Simulation summary

[PBEsol] NiAs-type magnesium selenide: atomic volume = 20.3 Å³ per atom
[mBEEF] AgRhTi4 (No. 123): atomic volume = 16.1 Å³ per atom